DFT results

[r2SCAN meta-GGA] monoclinic Cu10In7 (space group C2/m, No. 12): states at the Fermi level per eV per atom of its element (Cu 3d) = 0.065, states at the Fermi level per eV per atom of its element (In 5s) = 0.068, states at the Fermi level per eV per atom of its element (In 5p) = 0.28
[r2SCAN meta-GGA] orthorhombic Y5RuIr2 (space group Pbam, No. 55): states at the Fermi level per eV per atom of its element (Y 4d) = 0.60, states at the Fermi level per eV per atom of its element (Ru 4d) = 0.17, states at the Fermi level per eV per atom of its element (Ir 5d) = 0.23
[r2SCAN meta-GGA] orthorhombic ScRu6Al5 (space group Immm, No. 71): states at the Fermi level per eV per atom of its element (Sc 3d) = 0.24, states at the Fermi level per eV per atom of its element (Ru 4d) = 1.46, states at the Fermi level per eV per atom of its element (Al 3p) = 0.19
[r2SCAN meta-GGA] Fe3Ir (space group Immm): states at the Fermi level per eV per atom of its element (Fe 3d) = 0.32, states at the Fermi level per eV per atom of its element (Ir 5d) = 0.33
[r2SCAN meta-GGA] Hf2AuAl3 (space group R-3m): states at the Fermi level per eV per atom of its element (Hf 5d) = 0.91, states at the Fermi level per eV per atom of its element (Au 5d) = 0.11, states at the Fermi level per eV per atom of its element (Al 3p) = 0.14
[r2SCAN+rVV10] monoclinic Ba2Sr3LaTe6 (space group C2/m, No. 12): states at the Fermi level per eV per atom of its element (Ba 5d) = 0.33, states at the Fermi level per eV per atom of its element (Sr 4d) = 0.27, states at the Fermi level per eV per atom of its element (La 5d) = 1.17, states at the Fermi level per eV per atom of its element (La 4f) = 0.16, states at the Fermi level per eV per atom of its element (Te 5s) = 0.001, states at the Fermi level per eV per atom of its element (Te 5p) = 0.031
[r2SCAN meta-GGA] rhombohedral LaAgAl4Ge2 (space group R-3m, No. 166): states at the Fermi level per eV per atom of its element (La 5d) = 0.54, states at the Fermi level per eV per atom of its element (La 4f) = 0.064, states at the Fermi level per eV per atom of its element (Ag 4d) = 0.020, states at the Fermi level per eV per atom of its element (Al 3p) = 0.11, states at the Fermi level per eV per atom of its element (Ge 4s) = 0.011, states at the Fermi level per eV per atom of its element (Ge 4p) = 0.13
[r2SCAN meta-GGA] monoclinic TiV (space group P21/m, No. 11): states at the Fermi level per eV per atom of its element (Ti 3d) = 1.00, states at the Fermi level per eV per atom of its element (V 3d) = 0.78
[r2SCAN meta-GGA] monoclinic CoNi2Ir (space group P2/m, No. 10): states at the Fermi level per eV per atom of its element (Co 3d) = 0.97, states at the Fermi level per eV per atom of its element (Ni 3d) = 0.89, states at the Fermi level per eV per atom of its element (Ir 5d) = 0.79
[r2SCAN meta-GGA] tetragonal Sr2MgAu3Zn4 (space group P-4m2, No. 115): states at the Fermi level per eV per atom of its element (Sr 4d) = 0.88, states at the Fermi level per eV per atom of its element (Au 5d) = 0.065, states at the Fermi level per eV per atom of its element (Zn 3d) = 0.006
[r2SCAN meta-GGA] Mn2SbAs (space group P-6m2): states at the Fermi level per eV per atom of its element (Mn 3d) = 0.43, states at the Fermi level per eV per atom of its element (Sb 5s) = 0.029, states at the Fermi level per eV per atom of its element (Sb 5p) = 0.29, states at the Fermi level per eV per atom of its element (As 4s) = 0.018, states at the Fermi level per eV per atom of its element (As 4p) = 0.33
[r2SCAN meta-GGA] tetragonal NdB4 (space group P4/mbm, No. 127): states at the Fermi level per eV per atom of its element (Nd 5d) = 0.21, states at the Fermi level per eV per atom of its element (B 2p) = 0.054